Calculated properties

amorphous GaZnO_x (Ga/Zn = 1/2), Zn atom (bonded to 4 O at 1.91 to 2.11 Å) (the lower in coupling of 2 such), non-defective cell, melt-quench realization 5
functional: LAK on r2SCAN geometries
remark: such values missed their lab check; a learned potential made the glass
quadrupole coupling C_Q of ⁶⁷Zn: -18.7 MHz